Computed values

Q: What does r2SCAN+rVV10 give for tetragonal MgZrNi₂Bi₂ [I4̄2d]?
A: The signed distance to the hull of all other phases (positive above) is -49 meV/atom.

Q: What does r2SCAN+D4 give for monoclinic ZnC₂O₄ [P2₁/c]?
A: The minimum optical vibrational frequency is 76 cm^-1, the top of the phonon spectrum at Γ with the LO–TO correction applied is 1766 cm^-1, the total bandwidth of hyperbolic dispersion is 438 cm^-1 and the lowest polar phonon frequency is 76 cm^-1.

Q: What does DFT (r2SCAN) give for monoclinic Cs₂CaHfO₄ [P2₁/m]?
A: The mean atomic volume is 22 A^3/atom.

Q: What does r2SCAN+rVV10 give for LaIr2B2 [Fddd]?
A: The density ρ is 11.90 g/cm3, the signed distance to the hull of all other phases (positive above) is -54 meV/atom, the energy of cohesion is 7.23 eV atom⁻¹ and the density of states at the Fermi level is 0.41 per eV per atom.

Task: estimate the DFT (PBE) result for YZrBi [I4/mmm].
Answer: mean atomic volume 27 A^3/atom

Q: What does hybrid DFT (HSE06) give for tetragonal LiInH₄ [I4₁/a]?
A: The theoretical Eg (direct) is 3.92 eV.

In the lab, RbBr (Fm-3m) shows a band gap of 7.4 eV (rocksalt).
Q: What does hybrid DFT (HSE06) give for rock-salt RbBr [Fm3̄m]?
A: The theoretical Eg (direct) is 5.53 eV.

Q: What does DFT (r2SCAN) give for monoclinic NaMgCd₃P₃ [Cm]?
A: The mean atomic volume is 22 A^3/atom.